At the r2SCAN+D4 level, the Hg₉Al₂Ge₄F₂₄ (0001) surface in P3̄, No. 147 shows a work function of 3.3 eV.
At the HSE06 hybrid DFT level, Fe₂Ga₂AlN₅ in I4̄m2, No. 119 shows a calculated band gap of 2.3 eV.
At the r2SCAN meta-GGA level, DyInO₃ in R3̄, No. 148 (temperature: 300) shows a lattice thermal conductivity along c at 300 K by the Boltzmann equation in r2SCAN of 9.31 W/(m K).
At the r2SCAN meta-GGA level, the ScNiZn (021) surface in Cmcm, No. 63 (non-spin-polarized) shows a surface energy of 1.6 J/m².